First-principles data

BN (space group P63/mmc), +1% biaxial strain in the (0001) plane
functional: DFT-LDA
remark: doubtful
harmonic average of the effective mass of holes over crystal directions: 1.101 mₑ